Simulation summary

* amorphous In-Ga-O with In:Ga = 2:1, O atom (neighbours In at 2.08 Å (which has 6 O), In at 2.11 Å (6 O), In at 2.13 Å (5 O); 2.84 Å from the defect) at an O vacancy holding one H (charge -1; as H on metal; the missing O was bonded to 2 In and 1 Ga; nearest metals In at 1.9 Å, In at 2.0 Å, Ga at 2.8 Å, In at 3.4 Å and In at 3.4 Å): r2SCAN (remark: such values missed their lab check; a learned potential made the glass; it may ionize in a larger cell; metals trap two of the electrons, and in HSE06 such forms are almost never as stable as charge +1; includes a lasting rearrangement of the glass) ¹⁷O quadrupolar coupling constant C_Q 5.06 MHz, quadrupolar asymmetry parameter ηQ 0.34
* amorphous multicomponent oxide with In, Ga and Zn cations in a mole ratio of 1:4:1, O atom (bonded to 1 In and 3 Ga at 1.88 to 2.45 Å), defect-free, quenched sample 7: HSE06 on r2SCAN geometries (remark: such values missed their lab check; a learned potential made the glass) ¹⁷O quadrupolar coupling constant C_Q -3.39 MHz
* amorphous multicomponent oxide with In, Ga and Zn cations in a mole ratio of 3:2:1, O atom (bonded to 2 In, 1 Ga and 1 Zn; 2.58 Å from the defect) at an O vacancy holding one H (charge +1; as H on metal; the missing O was bonded to 1 In, 2 Ga and 1 Zn; nearest metals Ga at 1.9 Å, In at 2.4 Å, Zn at 2.5 Å, Ga at 2.6 Å and Ga at 3.5 Å): LAK on r2SCAN geometries (remark: such values missed their lab check; a learned potential made the glass) ¹⁷O quadrupolar coupling constant C_Q 1.54 MHz
* amorphous Ga-Zn oxide (Ga:Zn = 2:1), O atom (bonded to 2 Ga and 1 Zn at 1.84 to 2.01 Å), defect-free, quenched sample 5: HSE06 on r2SCAN geometries (remark: such values missed their lab check; a learned potential made the glass) ¹⁷O quadrupolar coupling constant C_Q 6.25 MHz
* amorphous In-Ga-Zn oxide (In:Ga:Zn = 2:3:1), O atom (bonded to 2 In, 1 Ga and 1 Zn; 3.04 Å from the defect) at an O vacancy holding one H (charge -1; as H on metal; the missing O was bonded to 2 In, 1 Ga and 1 Zn; nearest metals In at 1.7 Å, Zn at 2.2 Å, Ga at 2.3 Å, In at 3.1 Å and Ga at 3.4 Å): LAK on r2SCAN geometries (remark: such values missed their lab check; a learned potential made the glass; it may ionize in a larger cell; metals trap two of the electrons, and in HSE06 such forms are almost never as stable as charge +1) ¹⁷O quadrupolar coupling constant C_Q -2.80 MHz
* amorphous Ga-Zn-O with Ga:Zn = 1:2, O atom (bonded to 1 Ga and 3 Zn; 3.01 Å from the defect) at an O vacancy (charge 0; the missing O was bonded to 1 Ga and 2 Zn; nearest metals Ga at 1.5 Å, Zn at 1.5 Å, Zn at 2.1 Å, Ga at 3.2 Å and Zn at 3.4 Å): LAK on r2SCAN geometries (remark: such values missed their lab check; a learned potential made the glass) ¹⁷O quadrupolar coupling constant C_Q 2.03 MHz
* amorphous In-Zn-O with In:Zn = 2:1, O atom (bonded to 3 In and 1 Zn; to 2 In and 1 Zn without the defect; 2.82 Å from the defect) at interstitial H (charge +1; as a hydroxyl; nearest metals In at 2.5 Å, In at 2.6 Å, Zn at 2.7 Å, In at 2.8 Å and Zn at 2.9 Å): HSE06 on r2SCAN geometries (remark: such values missed their lab check; a learned potential made the glass) ¹⁷O quadrupolar coupling constant C_Q 1.87 MHz
* amorphous In-Ga-O with In:Ga = 1:2, O atom (bonded to 3 Ga at 1.80 to 2.00 Å), defect-free, quenched sample 4: HSE06 on r2SCAN geometries (remark: such values missed their lab check; a learned potential made the glass) ¹⁷O quadrupolar coupling constant C_Q 5.92 MHz
* amorphous Ga-Zn oxide (Ga:Zn = 1:1), O atom (bonded to 3 Ga at 1.86 to 2.03 Å), defect-free, quenched sample 8: HSE06 on r2SCAN geometries (remark: such values missed their lab check; a learned potential made the glass; the sign means little, as η is near 1) ¹⁷O quadrupolar coupling constant C_Q 5.21 MHz
* amorphous In-Ga-Zn oxide (In:Ga:Zn = 1:3:6), O atom (bonded to 4 Zn at 1.94 to 2.00 Å), defect-free, quenched sample 5: HSE06 on r2SCAN geometries (remark: such values missed their lab check; a learned potential made the glass) ¹⁷O quadrupolar coupling constant C_Q 1.66 MHz
* amorphous In-Zn oxide (In:Zn = 5:1), O atom (bonded to 2 In and 1 Zn; 2.85 Å from the defect) at an O vacancy (charge +2; the missing O was bonded to 4 In; nearest metals In at 2.0 Å, In at 2.5 Å, In at 2.9 Å, In at 3.0 Å and Zn at 3.2 Å): r2SCAN (remark: such values missed their lab check; a learned potential made the glass; includes a lasting rearrangement of the glass) ¹⁷O quadrupolar coupling constant C_Q 5.05 MHz, quadrupolar asymmetry parameter ηQ 0.36
* amorphous In-Ga-O with In:Ga = 1:5, O atom (bonded to 2 Ga; 3.97 Å from the defect) at an O vacancy with two H 4.2 and 7.2 Å away (charge +2; as one H on metal and a hydroxyl; the missing O was bonded to 3 Ga; the metals nearest to the vacant site are Ga at 1.9 Å, Ga at 2.2 Å, Ga at 2.3 Å, Ga at 3.0 Å and Ga at 3.0 Å): r2SCAN (remark: such values missed their lab check; a learned potential made the glass) ¹⁷O quadrupolar coupling constant C_Q 5.25 MHz, quadrupolar asymmetry parameter ηQ 0.56
* amorphous Ga-Zn-O with Ga:Zn = 1:5, O atom (bonded to 1 Ga and 3 Zn; 3.34 Å from the defect) at interstitial H (charge -1; as a hydroxyl; nearest metals Zn at 2.5 Å, Zn at 2.5 Å, Zn at 2.8 Å, Zn at 2.9 Å and Ga at 3.0 Å): LAK on r2SCAN geometries (remark: such values missed their lab check; a learned potential made the glass; metals trap two of the electrons, and in HSE06 such forms are almost never as stable as charge +1; includes a lasting rearrangement of the glass) ¹⁷O quadrupolar coupling constant C_Q 3.32 MHz
* amorphous multicomponent oxide with In, Ga and Zn cations in a mole ratio of 2:1:3, O atom (bonded to 2 In and 2 Zn; 3.22 Å from the defect) at an O vacancy holding one H (charge -1; as H on metal; the missing O was bonded to 1 Ga and 3 Zn; nearest metals Ga at 1.8 Å, Zn at 1.9 Å, Zn at 2.5 Å, Zn at 2.9 Å and Zn at 3.3 Å): HSE06 on r2SCAN geometries (remark: such values missed their lab check; a learned potential made the glass; it may ionize in a larger cell; metals trap two of the electrons, and in HSE06 such forms are almost never as stable as charge +1) ¹⁷O quadrupolar coupling constant C_Q 2.94 MHz
* amorphous Ga₂O₃ (a-Ga₂O₃), O atom (bonded to 3 Ga; 2.58 Å from the defect) at an O vacancy holding one H (charge -1; as H on metal; the missing O was bonded to 3 Ga; nearest metals Ga at 1.4 Å, Ga at 1.5 Å, Ga at 2.6 Å, Ga at 2.8 Å and Ga at 3.4 Å): LAK on r2SCAN geometries (remark: such values missed their lab check; a learned potential made the glass; the structure isn't a minimum in HSE06; metals trap two of the electrons) ¹⁷O quadrupolar coupling constant C_Q 6.22 MHz
* amorphous In-Zn-O with In:Zn = 1:5, O atom (bonded to 1 In and 3 Zn; 3.64 Å from the defect) at interstitial H (charge -1; as a hydroxyl; nearest metals Zn at 2.4 Å, Zn at 2.5 Å, Zn at 2.7 Å, Zn at 2.8 Å and In at 2.8 Å): HSE06 on r2SCAN geometries (remark: such values missed their lab check; a learned potential made the glass; it may ionize in a larger cell; metals trap two of the electrons, and in HSE06 such forms are almost never as stable as charge +1; includes a lasting rearrangement of the glass) ¹⁷O quadrupolar coupling constant C_Q 3.51 MHz
* amorphous In-Ga-O with In:Ga = 1:1, O atom (bonded to 3 In and 1 Ga; to 1 In and 2 Ga without the defect; 3.60 Å from the defect) at interstitial H (charge -1; as a hydroxyl; nearest metals Ga at 2.5 Å, In at 2.5 Å, In at 2.7 Å, In at 2.7 Å and In at 2.8 Å): r2SCAN (remark: such values missed their lab check; a learned potential made the glass; it may ionize in a larger cell; metals trap two of the electrons, and in HSE06 such forms are almost never as stable as charge +1; includes a lasting rearrangement of the glass) ¹⁷O quadrupolar coupling constant C_Q -2.81 MHz, quadrupolar asymmetry parameter ηQ 0.36
* amorphous multicomponent oxide with In, Ga and Zn cations in a mole ratio of 1:1:4, O atom (bonded to 1 In, 1 Ga and 1 Zn; 2.93 Å from the defect) at interstitial H (charge -1; as a hydroxyl; nearest metals Ga at 2.5 Å, Zn at 2.6 Å, Zn at 2.6 Å, Zn at 2.9 Å and Ga at 2.9 Å): r2SCAN (remark: such values missed their lab check; a learned potential made the glass; it may ionize in a larger cell; metals trap two of the electrons, and in HSE06 such forms are almost never as stable as charge +1) ¹⁷O quadrupolar coupling constant C_Q 5.41 MHz, quadrupolar asymmetry parameter ηQ 0.35
* amorphous In₂O₃ (a-In₂O₃), O atom (bonded to 3 In; 3.80 Å from the defect) at an O vacancy (charge +2; the missing O was bonded to 3 In; nearest metals In at 2.3 Å, In at 2.4 Å, In at 3.3 Å, In at 3.4 Å and In at 4.0 Å): r2SCAN (remark: such values missed their lab check; a learned potential made the glass; includes a lasting rearrangement of the glass) ¹⁷O quadrupolar coupling constant C_Q 3.75 MHz, quadrupolar asymmetry parameter ηQ 0.81
* amorphous Ga-Zn oxide (Ga:Zn = 5:1), O atom (bonded to 3 Ga; 2.49 Å from the defect) at an O vacancy holding one H (charge +1; as H on metal; the missing O was bonded to 3 Ga; nearest metals Ga at 1.6 Å, Ga at 2.0 Å, Ga at 3.0 Å, Ga at 3.1 Å and Zn at 3.3 Å): LAK on r2SCAN geometries (remark: such values missed their lab check; a learned potential made the glass; includes a lasting rearrangement of the glass) ¹⁷O quadrupolar coupling constant C_Q 5.18 MHz
* amorphous In-Ga-Zn oxide (In:Ga:Zn = 5:1:3), O atom (bonded to 3 In; 3.82 Å from the defect) at interstitial H (charge -1; as a hydroxyl; nearest metals Zn at 2.3 Å, In at 2.6 Å, Ga at 2.8 Å, In at 2.9 Å and Zn at 3.0 Å): r2SCAN (remark: such values missed their lab check; a learned potential made the glass; it may ionize in a larger cell; metals trap two of the electrons, and in HSE06 such forms are almost never as stable as charge +1) ¹⁷O quadrupolar coupling constant C_Q 5.81 MHz, quadrupolar asymmetry parameter ηQ 0.29
* amorphous InGaZnO4 (cooled at 3 K/ps), O atom (bonded to 1 In, 1 Ga and 1 Zn; to 2 In, 1 Ga and 1 Zn without the defect; 2.78 Å from the defect) at an O vacancy holding one H (charge +1; as H on metal; the missing O was bonded to 1 In, 1 Ga and 1 Zn; nearest metals Zn at 1.8 Å, In at 2.0 Å, Ga at 2.5 Å, Ga at 3.3 Å and In at 3.7 Å): r2SCAN (remark: such values missed their lab check; a learned potential made the glass) ¹⁷O quadrupolar coupling constant C_Q 4.55 MHz, quadrupolar asymmetry parameter ηQ 0.87